Simulation summary

tetragonal BeGa4Ir6Si in No. 99 / r2SCAN / average volume per atom 13 Å^3/atom
In8Al8SbAs15 in P2221 / r2SCAN+rVV10 / average volume per atom 26 Å^3/atom